Calculated properties

## amorphous Ga-Zn oxide (Ga:Zn = 1:2), Zn atom (bonded to 4 O; 2.86 Å from the defect) at interstitial H (charge -1; as H on metal; nearest metals Ga at 1.6 Å, Zn at 2.9 Å, Zn at 3.1 Å, Ga at 3.2 Å and Zn at 3.4 Å)
r²SCAN results
remark: not checked against measurements; a learned potential made the glass; usually not the lowest form at this charge; without the cell's charged background, about 0.2 eV higher per unit of positive charge; with the core hole its sign may differ
Zn 1s XPS binding energy shift (initial-state approximation) referenced to the mean of all Zn sites in the defect-free film: -0.14 eV
Zn 1s binding energy shift without final-state effects, relative to the same atom in the absence of the defect: 0.08 eV